Simulation summary

With PBEsol+DMFT, we obtain for Fe3PtNi4 (Pmmm) a long-time d-shell moment in the paramagnet (maximum over sites) of 2.607 μ_B and a largest equal-time local magnetic moment of any d shell of 2.811 μ_B.
Calculations on a V(Ti)^{×} center (8-fold site) in Ti-Ta-Ru compound Ti3TaRu2 (P4/mmm) (24-atom simulation cell) with PBEsol+DMFT yield a long-time d-shell moment in the paramagnet (maximum over sites) of 0.103 μ_B and a largest equal-time local magnetic moment of any d shell of 1.587 μ_B.
Calculations on the Ir-Rh compound Ir2Rh (Immm) with PBEsol+DMFT yield a long-time d-shell moment in the paramagnet (maximum over sites) of 0.088 μ_B, a largest equal-time local magnetic moment of any d shell of 1.280 μ_B and a quasi-particle mass in units of the bare band mass of 1.055.
Calculations on tetragonal Cr2NiO4 with PBEsol+DMFT yield a long-time d-shell moment in the paramagnet (maximum over sites) of 2.893 μ_B and a largest equal-time local magnetic moment of any d shell of 3.045 μ_B.